Computed values

rhombohedral RuPt (R-3m, rhombohedral), +0.5% biaxial strain in the (0001) plane by r2SCAN meta-GGA => εzz (z normal to the (0001) plane) -0.318 %
rhombohedral Co2Ni3Si10 (R-3m, rhombohedral), -1.6% biaxial strain in the (0001) plane by DFT (PBEsol) => εzz (z normal to the (0001) plane) 1.080 %
kalsilite (KAlSiO4) (P6_3, hexagonal), -1% biaxial strain in the (0001) plane by DFT (PBEsol) => εzz (z normal to the (0001) plane) 0.320 %
trigonal WMoN2 (P3m1, trigonal), -4.5% biaxial strain in the (0001) plane by DFT (PBEsol) => εzz (z normal to the (0001) plane) 3.125 %